Calculated properties

* In5As4P (Imm2, no. 44): HSE harmonic average of the effective mass of holes over crystal directions 0.083 m0
* NiAg4 (I4/m, no. 87): r²SCAN mean atomic volume 15.8 Å^3/atom
* Li2ReBr4Cl2 (P-1): BEEF-vdW (remark: not the ground state) formation energy from the elements -1.12 eV atom⁻¹
* Ga2AlPBi2 (I-4m2, no. 119): PET-MAD-S 1.6 (machine-learned potential) arithmetic mean of the Voigt and Reuss shear moduli 29.28 GPa, E_Hill 73.66 GPa, elastic constant C11 91.49 GPa, elastic constant C12 21.65 GPa, elastic constant C13 37.66 GPa, elastic constant C33 79.58 GPa
* YGa2 (P6_3/mmc, no. 194), fixed CaGa2 cell: BEEF-vdW average DOS within approximately ±0.4 eV of the Fermi level 0.495 states/eV per atom
* Zn4Pt2InAl (P-6m2, no. 187): SG4 mean atomic volume 16.3 Å^3/atom
* Sc2In2AlN5 (R3m, no. 160): r²SCAN (remark: without LO-TO splitting) highest phonon wavenumber at q = 0 (without LO–TO splitting) 679 cm⁻¹
* ilmenite-type CuVO3 (R-3): MACE-MPA-0 (machine-learned potential) mean atomic volume 10.5 Å^3/atom
* CaAuZn2Sn (Fmm2): r²SCAN mean atomic volume 21.4 Å^3/atom
* CoNi3 (R-3m, no. 166), biaxial ε∥ = +0.8%, (0001) plane: r²SCAN lowest ω_opt(Γ) (< 0 if imaginary) 105.8 cm⁻¹
* CoAg2Cu (P4/mmm, no. 123): SevenNet-0 (machine-learned potential) formation energy from the elements 0.30 eV atom⁻¹
* TaNbO2Br4I2 (Cm), +1.6% uniaxial strain along [001], other dimensions held: HSEsol calculated minimum direct band gap 1.777 eV
* Rb2TiCl4Br2 (I4/mmm, no. 139): GGA-PBEsol (remark: without LO-TO splitting) highest phonon wavenumber at q = 0 (without LO–TO splitting) 332 cm⁻¹
* Sc3AsS2Se4 (Cm, no. 8), ε_[010] = +1.5%, uniaxial: MACE-MPA-0+D3(BJ) (machine-learned potential) mean atomic volume 21.8 Å^3/atom
* Sr2PdO4 (Cmmm, no. 65): GGA-PBEsol (remark: doubtful) mean electronic dielectric constant ε∞ 4.826, long-wavelength index of refraction (isotropic average) 2.197
* ZnCdO2 (P4/mmm, no. 123), ε_[001] = +2.4%, uniaxial: MACE-MPA-0 (machine-learned potential) strain energy Es 2.561 meV/atom, uniaxial stress (+ tensile, − compressive) 2.760 GPa
* K3YLu2Te6 (C2/m): HSE longitudinal wave speed cL in a polycrystal 3.246 km/s, aggregate shear-wave velocity VS 1.901 km/s, Debye temperature (elastic) 191.7 K
* AgAuZnGeTe4 (I-4): GGA-PBEsol (remark: without LO-TO splitting) highest phonon wavenumber at q = 0 (without LO–TO splitting) 208 cm⁻¹
* NbWV4 (F-43m, no. 216): GGA-PBEsol mean atomic volume 14.3 Å^3/atom
* Zn6Te5S (Cm), -1% biaxial strain in the (001) plane: r²SCAN+D3(BJ) (remark: without LO-TO splitting) highest phonon wavenumber at q = 0 (without LO–TO splitting) 290 cm⁻¹
* HfV2C3 (P-3m1, no. 164): r²SCAN mean atomic volume 10.1 Å^3/atom
* Cs4BeBi2 (R-3m, no. 166): HSE calculated band gap 1.13 eV
* MgTi2Rh3 (P4/mmm, no. 123): GGA-PBEsol bulk modulus B0 164 GPa
* L12 Pt3Sn, biaxial ε∥ = +1%, (111) plane: SCAN average DOS within approximately ±0.2 eV of the Fermi level 0.298 states/eV per atom, avg. Fermi velocity vF 3.392 10⁵ m/s, strain energy Es 2.780 meV/atom, mean biaxial stress (tension positive) 2.740 GPa